Crystal  Symmetry  System  Method  Remark  Work function [eV]
IrAg2Zn8(001)  Immm, orthorhombic  thickness t = 11.4 Å  PBEsol  -  4.2
La6CSb2(111)  Fm-3m, cubic  thickness t = 17.3 Å  r2SCAN  -  2.8
Ti2CF2  -  neutral vacant Ti site (VTi) in a sheet, supercell of 45 atoms  r2SCAN  doubtful  5.2
LaTa2Fe3(110)  P4/mmm, tetragonal  thickness t = 4.3 Å  r2SCAN  -  3.4
Hf2TaSn2Se10  C2/m, monoclinic  free-standing 2D crystal, 2 ML  r2SCAN  doubtful: the cells may differ in a second way, such as a distortion that only some of them made, so their differences needn't come from the stated change  5.5
FeCo2Ni  R3m  (11-20) surface, 7.4 Å film  PBEsol  -  4.4
Ca2AlSi  -  (010)-oriented film, around 11 Å in thickness, indices relative to the ordered structure's axes  r2SCAN  -  3.4
UMoC2(010)  Pnma, orthorhombic  thickness t = 7.9 Å  r2SCAN  -  3.3
Sc3Au2Ga4(001)  C2/m, monoclinic  thickness t = 7.3 Å  HSE12s  -  4.2
HfPo(001)  Fm-3m, cubic  thickness t = 5.9 Å  r2SCAN+SOC  -  3.4
RuIr8  -  (110)-oriented film, ~12 Å slab cut parallel to {100} of the cubic parent structure, with Co occupying the outermost Ir sites  HSE06  doubtful: the result may owe much to the strain of another method's geometry  3.8
Ti2Te(001)  C2/m, monoclinic  thickness t = 9.4 Å  PBEsol  -  3.7
CeIr2Ge2  P4/nmm  (100) surface, 4.2 Å film  r2SCAN  doubtful  3.7
Pt4In(001)  Imma, orthorhombic  thickness t = 6.9 Å  SOGGA  -  4.7
W2Mo3S2Se8  -  Ta substituting for W (next to 6 Se) in a sheet, 16.7% Ta  PBEsol  -  5.4
Cs2TaBr6  Fm-3m  (110) surface, 11.3 Å film  PBEsol  -  3.8